Computed values

| formula | symmetry | case | functional | remark | result |
|---|---|---|---|---|---|
| β-Si3N4 | - | boron at the silicon position next to carbon at the silicon position (B_{Si}–C_{Si}), charge 0, spin 1/2, about C1 symmetry, nucleus: N with 2 Si at 1.72 Å, with the most spin | DD-PBE0 on HSE06 geometries | - | isotropic part of the nitrogen-14 hyperfine tensor 23.8 MHz; ¹⁴N dipolar HFCC A_dip (A∥ = A_iso + 2A_dip) 37.4 MHz; ¹⁴N NQCC 5.17 MHz; net spin within the atom's Voronoi cell 0.783 electrons |
| amorphous In-Zn oxide (In:Zn = 1:2) | - | O atom (bonded to 2 In and 2 Zn; 2.72 Å from the defect) at an O vacancy (charge 0; the missing O was bonded to 2 In and 2 Zn; nearest metals In at 1.5 Å, Zn at 1.9 Å, In at 2.6 Å, Zn at 3.0 Å and Zn at 3.0 Å) | r2SCAN | not checked against measurements; a learned potential made the glass; with the core hole its sign may differ | initial-state oxygen 1s core-electron binding energy minus its mean value in the film without defects 0.75 eV; initial-state oxygen 1s core-electron binding energy minus that of the same atom without the defect -0.01 eV |
| EtI adsorbed on bare Cu(111) | - | 1.14 intact molecules per nm² | r2SCAN+rVV10 | - | shortest interfacial I-Cu bond, adsorbate I to substrate Cu 2.71 Å; maximum change in I–C bond length upon adsorption 0.060 Å; largest C-C bond length change upon adsorption -0.008 Å; maximum change in C–H bond length upon adsorption 0.006 Å |
| (Zn, Hf) co-doped layered hexagonal GaN with 16.7% Zn and 16.7% Hf on the cation sites, layers held flat | - | cell and ions relaxed to zero stress, single Ga32Zn8Hf8N48 SQS cell | PBEsol | not checked against measurements | cell parameter a 3.394 Å; c-axis lattice constant 4.684 Å |
| gas-phase dissociative electron attachment e⁻ + MoO2(NMe2)2 → MoO2(NMe2) + NMe2⁻ | - | - | ωB97M-V//ωB97X-D3(BJ) | not checked against measurements | thermochemical threshold at 0 K 2.78 eV |
| NiSi | Pnma, no. 62 | randomly distributed substitutional Ge on Si sites, concentration 24% on the silicon sublattice, 12.0 per 100 sites overall | PBEsol | - | rms displacement u_rms of atoms from their lattice sites 0.05 Å; largest principal strain against the perfect crystal at equal volume (in any cell, uncertain by up to 2 points) 0.6 % |
| SiH3(NiPr2)/α-quartz SiO2(0001) (bare, Si–O–Si-terminated) | - | 0.70 intact molecules per nm² | RPBE-D3//r2SCAN+rVV10 | not checked against measurements | adsorption energy, defined as E(adsorbate/surface) − E(surface) − E(free adsorbate) -0.48 eV |
| Ru(0001), with a full layer of H in fcc hollows | - | C atom (bonded to O, and to Ru of the surface) of intact adsorbed CO, coverage 0.99 per nm² | RPBE ΔSCF on r2SCAN+rVV10 geometries | - | binding energy of the C 1s photoemission line (zero at the Fermi level, calibrated using one measured line) 285.89 eV |
| O vacancy with added H near the amorphous SiO2/amorphous InGaZnO4 interface | - | a-InGaZnO4 side of interface 1, d = 2.2 Å | TASK | one site in one model; the glass itself may hold the carrier; the passivant doesn't stay bonded at the defect; includes a wider rearrangement of the stack; its depth differs with its charge; the same calculation in HSE06 missed its lab check | +3/+1 CTL referenced to the VBM of amorphous InGaZnO4 1.87 eV |
| wz-Al0.67Sc0.33N:Zn,Hf with 2.08% Zn and 2.08% Hf as percentages of all cation sites | - | cell and ions relaxed to zero stress, single Al30Sc16HfZnN48 SQS cell | r2SCAN+rVV10 | - | c-axis longitudinal speed of sound under open-circuit conditions 8.43 km/s |
| TiSi | Pnma, no. 62 | (001) surface plane, outer planes as cut: Ti/Si/Si/Ti at depths of 0.0/0.1/1.1/1.2 Å, axes: 6.5 × 3.6 × 5.0 Å | RPBE//rev-vdW-DF2 | not checked against measurements | surface energy γ 1.72 J m-2 |
| InGaZnO4 | P2/m, no. 10 | tin at the indium position next to a zinc-on-gallium antisite (Sn_{In}–Zn_{Ga}), Ga and Zn ordered in rows, charge +1, spin 1/2, on the In site with 6 O at a mean 2.19 Å, about Cs symmetry, nucleus: O with 3 Zn at 1.97 to 1.98 Å and 1 Ga at 2.00 Å, 2.61 Å from the atom with the most spin | r2SCAN on HSE06 geometries | - | electric quadrupole interaction constant eQV_zz/h of O-17 -2.27 MHz; net spin within the atom's Voronoi cell 0.099 electrons |
| alpha-Al2O3 | R-3c | vacancy of O next to a vacancy of O, charge +1, spin 1/2, about Ci symmetry, nucleus: O with 4 Al at 1.84 to 1.98 Å, 1.84 Å from the atom with the most spin, mean of 2 alike | PBEsol on HSE06 geometries | - | ¹⁷O hyperfine coupling (A_xx + A_yy + A_zz)/3 -6.95 MHz; ¹⁷O dipolar hyperfine coupling T (A∥ = a_iso + 2T) -1.89 MHz; electric quadrupole interaction constant eQV_zz/h of O-17 1.98 MHz; net spin within the atom's Voronoi cell 0.014 electrons |
| magnesium-doped ZrO2 in the polar Pca2_1 phase, Mg on 3.12% of cation sites with compensating V_O on 1.56% of O sites | - | (111)-oriented film at -3% biaxial strain, single Zr31MgO63 special quasirandom structure | r2SCAN+rVV10 | - | mean Z* of Mg 2.27 e; mean Z* of Zr 5.34 e; mean Z* of O -2.66 e |
| interstitially C-doped Σ3 (111)[1-10] symmetric tilt GB in bcc Mo | - | 0.17 nm² of GB area per C atom, stretched perpendicular to the GB plane at 0 K, in-plane lattice parameters fixed, bicrystal of 30 sites, 4.5 Å minimum width, GBs 14 Å apart, strain measured from the undoped bicrystal length, tension taken as positive | r2SCAN | - | normal stress at 0% strain -5.4 GPa; normal stress at 3% strain 6.6 GPa; normal stress at 6% strain 16.0 GPa; normal stress at 9% strain 23.2 GPa; normal stress at 12% strain 28.4 GPa; normal stress at 15% strain 31.8 GPa |
| dissociation of adsorbed HCHO into adsorbed CH2 and O on F-precovered Ir(111) (13.6 F atoms per nm²) | - | simulation cell of 1.03 nm² in the surface plane | harmonic transition-state theory on RPBE//rev-vdW-DF2 | the barrier may be too high, as the path starts above the reactants' lowest state; any barrier to entering the layer is left out | log10 of the probability of reaction per impinging gas molecule at 300 °C, provided the layer does not block it -13.3 |
| amorphous In-Ga-Zn oxide (In:Ga:Zn = 2:1:1) | - | O atom (bonded to 2 In, 1 Ga and 1 Zn; 3.95 Å from the defect) at interstitial H (charge -1; as H on metal; nearest metals Zn at 1.5 Å, Ga at 2.1 Å, In at 2.6 Å, In at 3.2 Å and Ga at 3.5 Å) | r2SCAN | not checked against measurements; a learned potential made the glass; usually not the lowest form at this charge; without the cell's charged background, about 0.2 eV higher per unit of positive charge; with the core hole its sign may differ | initial-state oxygen 1s core-electron binding energy minus its mean value in the film without defects 0.29 eV; initial-state oxygen 1s core-electron binding energy minus that of the same atom without the defect -0.22 eV |
| H-occupied O vacancy in amorphous In-Zn oxide with In:Zn = 5:1 | - | total charge 0, H lying 2.60 Å from the closest O and forming bonds of 2.07, 2.15 and 2.25 Å to In | r2SCAN | a learned potential made the glass | q_Bader(H) -0.51 e |
| amorphous In-Ga-Zn oxide (In:Ga:Zn = 10:1:1) | - | O vacancy (charge +1; the missing O was bonded to 2 In and 1 Ga; nearest metals Ga at 2.0 Å, In at 2.3 Å, In at 2.7 Å, Zn at 3.6 Å and Ga at 3.8 Å) | LAK on r2SCAN geometries | not checked against measurements; a learned potential made the glass; this form is never the stable one in HSE06 | In, Ga and H hyperfine-induced ESR width (SD of the full spectrum about its centre) 82.2 mT; standard deviation of the complete electron paramagnetic resonance line shape from hyperfine coupling to all indium, gallium and hydrogen nuclei but the single largest contributor 41.1 mT; spin PR (fraction of the ~180-atom supercell) 0.041 |
| Hf(OEt)4 adsorbed on bare TiN(100) | - | coverage 0.56 per nm², intact | r2SCAN+rVV10 | - | shortest interfacial O-Ti bond, adsorbate O to substrate Ti 2.19 Å; shortest interfacial Hf-N bond, adsorbate Hf to substrate N 1.98 Å; maximum change in Hf–O bond length upon adsorption 0.154 Å; maximum change in C–O bond length upon adsorption 0.015 Å |
| Ru on Mo's site beside a vacancy of S in free-standing monolayer 2H-MoS2 | - | - | HSE06 | - | favoured charge state q for E_F in the middle of the gap 0.00 e; highest accessible stable charge state q 1 e; most negative stable charge state -1 e |
| the aqueous equilibrium [Sn(OH)4(H2O)2] + H2O2 ⇌ [Sn(HO2)(OH)3(H2O)2] + H2O | - | ligand, in any protonation state: peroxide | ωB97M-V/SMD//B3LYP-D4 with 12 explicit outer waters plus a DLPNO-CCSD(T) correction found without them | not checked against measurements, and ωB97M-V/SMD's mean absolute error on binding constants is 1.8 log units | log K at 25 °C -0.1 |
| surface-hydroxylated m-HfO2(-111) (2.3 OH_t and 2.3 OH_br per nm²) | - | C atom (bonded to H, O and C, and to O of the surface) of intact adsorbed MeCHO, surface coverage 0.76 nm⁻² | PBEsol ΔSCF on r2SCAN+rVV10 geometries | not checked against measurements; a bond of the surface opens | core-level C 1s binding-energy shift (relative to C bonded to H, O and C in gaseous MeCHO) -1.65 eV |
| Cl-covered Si(001)-2×1 | - | reaction Ge2H6(g) + Cl* → GeH3* + GeH3Cl(g) (exchange with a surface group; the two bonds swap partners) at a surface Ge atom next to Ge, 2.36 nm² cell | RPBE//r2SCAN+rVV10 | not checked against measurements | surface reaction barrier from the adsorbed reactant, E_act 2.91 eV; saddle-point energy relative to the separated reactants 3.06 eV; reverse barrier from the adsorbed products 2.00 eV |
| Nb | Im-3m | averaged over orientations, single crystal with fully diffuse surfaces | PBEsol + a Boltzmann size-effect model | - | 295 K resistivity of a 5 nm-thick film 19.6 μΩ cm; 295 K resistivity of a 10 nm-thick film 17.6 μΩ cm; 295 K resistivity of a 20 nm-thick film 16.7 μΩ cm; 295 K resistivity of a 50 nm-thick film 16.1 μΩ cm |
| CNC(CH3)(O)NC* → CH3C(O)NC* + CN* on Rh(111) | - | - | harmonic transition-state theory on RPBE//rev-vdW-DF2 | - | base-10 logarithm of the forward reaction rate constant in s⁻¹ at 200 °C 12.9; base-10 logarithm of the forward reaction rate constant in s⁻¹ at 300 °C 13.0; base-10 logarithm of the forward reaction rate constant in s⁻¹ at 400 °C 13.0; log10 of the backward rate constant in site⁻¹ s⁻¹ at 300 °C and unit coverages 3.1 |
| CO2 on Si-terminated RhSi(011) (MnP prototype, axes b < a < c) | - | - | r2SCAN+rVV10//rev-vdW-DF2 | the same calculation in rev-vdW-DF2 missed its lab check on binding energies | adsorption free energy in the harmonic approximation at 200 °C and 10 Pa 0.25 eV; adsorption free energy in the harmonic approximation at 300 °C and 10 Pa 0.49 eV; adsorption free energy in the harmonic approximation at 400 °C and 10 Pa 0.73 eV |
| bare W(110) surface | - | reaction MoOF4 → MoF4* + O* at a full inhibitor layer of bis(dimethylamino)dimethylsilane (bound by SiMe2(NMe2)2 → SiC4H12N* + C2H6N*; 1.3 per nm²), less one molecule per cell,, 1.48 nm² surface unit cell, gas-phase pressure of 10 Pa | transition-state theory on optB88-vdW//r2SCAN+rVV10 | not checked against measurements; with estimated vibrations | Arrhenius E_a of the reaction from the adsorbed state at 400 °C 0.10 eV; log10 k_fwd (k_fwd in s⁻¹, adsorbed reactant) at 400 °C 12.5; base-10 logarithm of the reverse rate coefficient in s⁻¹ at 400 °C 6.7; log10 of the reactive uptake coefficient at 400 °C 0.0 |
| F-terminated Si(100)-(2×1) (one F per dimer atom) | - | etch step (*Si)2(*SiF)SiF + HF(g) → (*Si)(*SiF)SiF2 + *SiH (HF breaking the Si-Si back bond; biaxially strained by +2%), periodic slab with a lateral area of 1.23 nm² | r2SCAN+rVV10 | - | Si-F distance at the transition state (a bond that the reaction forms) 1.92 Å; Si-H distance at the transition state (a bond that the reaction forms) 2.01 Å; scissile F–H bond length in the transition structure 1.03 Å; scissile Si–Si bond length in the transition-state geometry 2.82 Å; lower bound for the imaginary wavenumber at the transition state 348 cm-1 |
| Y,Gd-codoped m-ZrO2 (P21/c), 6.25% Y and 6.25% Gd per cation site, compensating V_O on 3.12% of O sites | - | cell and ions relaxed to zero stress, single Zr28Y2Gd2O62 SQS cell | LDA | - | average low-frequency dielectric constant at constant strain 19.1; lowest principal clamped static permittivity ε^S 16.4; intermediate principal value of the clamped static dielectric tensor 19.6; maximum principal static dielectric constant, strain-clamped 21.3 |
| GaN | - | nitrogen monovacancy next to an interstitial hydrogen atom (V_{N}–H_{i}), M_tot = 0 μ_B at q = +2, M_tot = 1 μ_B at q = +1 | DD-r2SCAN | one charge is never the lowest (negative U) | mass-weighted atomic displacement between the relaxed +2 and +1 charge states 3.07 amu^½ Å; peak atomic displacement for the +2/+1 charge-state pair 0.81 Å |
| AsCl2 + F⁻ channel of DEA to gaseous AsFCl2 | - | - | CCSD(T)//ωB97X-D3(BJ) | not checked against measurements | thermochemical threshold at 0 K 1.21 eV |